formula, symmetry, theory, distance to the next valence band [eV]
trigonal Ba3Sc2UO9, P-3m1, r2SCAN, 0.03
monoclinic RbZrCl5, C2/c, r2SCAN+rVV10, 0.00
monoclinic In3AsP2, Cc, r2SCAN+rVV10, 0.00
LiScHfS4, Imma, r2SCAN, 0.00
thiospinel ZnCo2S4, -, r2SCAN, 0.00
rhombohedral Ag4AuBr5, R3m, r2SCAN+rVV10, 0.00
monoclinic C4H2Cl2N4O3, P2_1/c, r2SCAN+rVV10, 0.00
rhombohedral Mg2(BO3)F, R-3c, r2SCAN, 0.00
C8H12Cl3N5Os, C2/c, r2SCAN+rVV10, 0.00
CsKPbCl6, P312, r2SCAN+rVV10, 0.00
tetragonal UOBr4, I4/m, r2SCAN+rVV10, 0.12
CsRb2Ge2Br7, C2/m, r2SCAN+rVV10, 0.45